{"formula": "4H-SiC", "case": "O_{i}-C_{i} complex, lowest-energy structure taken separately for each charge", "xc": "DFT-r2SCAN", "remark": "not checked against measurements", "E(2+/+) - E_VBM [eV]": 0.75, "∂(ε(+2/+1) − E_VBM)/∂P [meV/GPa]": 3, "∂(E_CBM − ε(+2/+1))/∂P [meV/GPa]": -1}
{"formula": "rutile SnO2", "sg": "P42/mnm", "case": "Ga on Sn's site, in its lowest form at each charge", "xc": "DFT-HSE06", "remark": "not checked against measurements", "E(0/-) - E_VBM [eV]": 0.68, "∂(ε(0/-1) − E_VBM)/∂P [meV/GPa]": -5, "∂(E_CBM − ε(0/-1))/∂P [meV/GPa]": 60}
{"formula": "Al7BN8", "sg": "Cm, #8", "case": "Y_{Al} center, ordered alloy, Wyckoff position 4b, coordinated by 4 N at an average distance of 1.90 Å", "xc": "DFT-HSE06", "remark": "the carriers may be the host's own; the host's gap may be too narrow", "E(2+/0) - E_VBM [eV]": 1.21, "E_CBM - E(2+/0) [eV]": 3.84, "E(0/2-) - E_VBM [eV]": 4.47, "E_CBM - E(0/2-) [eV]": 0.59}
{"formula": "an adatom of Al on free-standing monolayer 1T-PtS2", "xc": "DFT-HSE06", "remark": "the defect holds the carrier little better than the perfect sheet does; the same atoms are lower as another defect; such values missed their lab check", "E(2+/+) - E_VBM [eV]": -0.23, "E_CBM - E(2+/+) [eV]": 2.92, "vacuum-aligned ε(+2/+1) [eV]": -7.25}
{"formula": "cubic dysprosium sesquioxide", "case": "Dy-site B, lattice site of multiplicity 8 and Wyckoff letter a, bonded to 6 O, bond lengths averaging 2.28 Å", "xc": "DD-RSH-CAM", "remark": "the host's gap may be too wide; 4f levels left out", "E(+/0) - E_VBM [eV]": 2.22, "E_CBM - E(+/0) [eV]": 4.52, "E(0/-) - E_VBM [eV]": 5.97, "E_CBM - E(0/-) [eV]": 0.77}
{"formula": "ordered Sc0.125Al0.875N", "sg": "Cm, #8", "case": "As_{Sc} center, atomically ordered alloy", "xc": "DFT-HSE06", "remark": "the host's gap may be too narrow", "E(2+/0) - E_VBM [eV]": 3.53, "E_CBM - E(2+/0) [eV]": 1.84, "E(0/2-) - E_VBM [eV]": 4.77, "E_CBM - E(0/2-) [eV]": 0.61}
{"formula": "nitrogen-on-oxygen substitutional defect in In2O3 (amorphous)", "case": "O site, d(O–In) = 2.06, 2.13, 2.21, 2.44 Å in the pristine structure", "xc": "DFT-HSE06", "remark": "a learned potential made the glass; not checked against measurements, and a related check on crystals missed; one site in one model", "E(+/-) - E_VBM [eV]": 1.54}
{"formula": "anatase TiO2", "sg": "I41/amd, #141", "case": "Cr_{Ti} center, lowest-energy structure taken separately for each charge", "xc": "DFT-HSE06", "remark": "not checked against measurements", "E(0/-) - E_VBM [eV]": 1.85, "∂(ε(0/-1) − E_VBM)/∂P [meV/GPa]": 11, "∂(E_CBM − ε(0/-1))/∂P [meV/GPa]": -13}
{"formula": "wurtzite AlN", "sg": "P63mc, #186", "case": "Hg_{Al} center, lowest-energy structure taken separately for each charge", "xc": "DD-r2SCAN", "remark": "not checked against measurements", "E(+/0) - E_VBM [eV]": 1.06, "∂(ε(+1/0) − E_VBM)/∂P [meV/GPa]": -2, "∂(E_CBM − ε(+1/0))/∂P [meV/GPa]": 45}
{"formula": "interstitial Au solute atom in amorphous Si:H with c_H = 10 at.%", "case": "ground-state site in each structural model, averaged over models", "xc": "PBEsol on r2SCAN geometries", "remark": "not checked against measurements; a learned potential made the glass", "E(+/-) - E_VBM [eV]": 0.37}
{"formula": "θ-Al2O3", "sg": "C2/m, #12", "case": "v_{Al}-N_{O} complex, lowest-energy structure taken separately for each charge", "xc": "DD-r2SCAN", "remark": "not checked against measurements", "E(+/0) - E_VBM [eV]": 3.34, "∂(ε(+1/0) − E_VBM)/∂P [meV/GPa]": 6, "∂(E_CBM − ε(+1/0))/∂P [meV/GPa]": 39}
{"formula": "HfO2", "sg": "Pca21, #29", "case": "Mg_{Hf} center", "xc": "r2SCAN with HSE06 band edges", "remark": "the host's gap may be too narrow; the carriers probably lie mostly on the host's atoms", "E(0/2-) - E_VBM [eV]": 1.22, "E_CBM - E(0/2-) [eV]": 4.86}